Computed values

MnHgTe<sub>2</sub> [P-3m1] / PET-OMat-S (machine-learned potential) / ΔE<sub>f</sub>: -0.17 eV/atom
Ta2SSe3 [Cm] / TPSS (remark: doubtful: it includes the strain energy of another functional's geometry) / ΔE<sub>f</sub>: -0.87 eV/atom
SnZnS2 [P4/mmm] / GGA-PBE / ΔE<sub>f</sub>: 0.00 eV/atom
NiDyP [P6<sub>3</sub>/mmc] / GGA-PBE / ΔE<sub>f</sub>: -1.24 eV/atom
In3Ga2AlP6 [C2] / AM05 (remark: doubtful: it includes the strain energy of another functional's geometry) / ΔE<sub>f</sub>: -0.31 eV/atom
Hg<sub>2</sub>SnCdTe<sub>4</sub> [Pmmm] / GGA-PBEsol / ΔE<sub>f</sub>: -0.17 eV/atom
TiSiC<sub>2</sub> [P6<sub>3</sub>mc] / LDA (remark: doubtful: it includes the strain energy of another functional's geometry) / ΔE<sub>f</sub>: -0.06 eV/atom
SnC2O6 [C222] / GGA-PBE / ΔE<sub>f</sub>: -0.82 eV/atom